DFT results

Nb3SiO6F6 (Im-3m) was studied in r2SCAN meta-GGA (remark: the magnetic order is undecided), where its total magnetic moment per atom equals 0.00 Bohr magnetons per atom. Al2SrTe4 (I422) was studied in r²SCAN+rVV10, where its total magnetic moment per atom equals 0.00 Bohr magnetons per atom. Within r²SCAN+rVV10, for its lowest face, InNaTe2 (I-42d) is found to have a γ_s of 0.35 J/m². Nb2Ba3O7 (I4/mmm) was studied in r2SCAN meta-GGA, where its mass density equals 6.50 g/cc, its cohesive energy of the solid equals 6.31 eV atom⁻¹ and its DOS(E_F) equals 0.23 per eV per atom. InTlSe2 (R-3m) (temperature: 600, bands: hse06, carriers: electrons, doping: 19) was studied in strained cells' stresses (r²SCAN+rVV10), where its longitudinal elastic constant c_l (input to AMSET) equals 80 GPa. Within r²SCAN, from the optical spectrum, B2 GaCo is found to have a plasma frequency of the Drude term of 4.62 eV. Nb4BaLi2O8 (P2_1/m) was studied in HSE06 hybrid DFT, where its theoretical bandgap equals 1.60 eV. Zn2CaGe2 (C2/m) was studied in r2SCAN meta-GGA, where its total magnetic moment per atom equals 0.00 Bohr magnetons per atom. FeW4B4 (Amm2) was studied in Meep, on r²SCAN, where its image contrast of the mask's dense lines equals 95.4 % and its best focus (BF) difference between two pitches on the photomask equals 5.4 nm. Within r2SCAN meta-GGA, SrBeAl(BO3)2F (R3) is found to have a total magnetic moment per atom of 0.00 Bohr magnetons per atom. CaGeSBr (P-3m1) was studied in G0W0 from HSE06 with spin-orbit coupling, where its signed inversion gap at the G0W0 level (negative when bands are inverted) equals 0.86 eV and its energy margin of the class assignment at the G0W0 level equals 0.86 eV. Within r²SCAN+rVV10, Th2Te3 (Pnma) is found to have a mass density of 8.85 g/cc, an energy relative to competing phases of 7 meV per atom, a cohesive energy of the solid of 5.45 eV atom⁻¹ and a DOS(E_F) of 0.48 per eV per atom.